{"compound": "amorphous SiO2 with a surface OH density of 4.1 nm⁻²", "system": "band of the umbrella of CH3 bonded to Si (2 modes per cell) at the reacting site after the step O-H* + SiMe3(OMe) → O-SiMe2(OMe)* + CH4, 1.5 nm² cell", "method": "r²SCAN+rVV10", "remark": "such values missed their lab check in r2SCAN+rVV10; one small patch, and a learned potential made the glass; the product may have lower forms", "lower end of the band's harmonic frequency range [cm^-1]": 1277, "harmonic frequency ω of the band's highest-frequency mode [cm^-1]": 1285}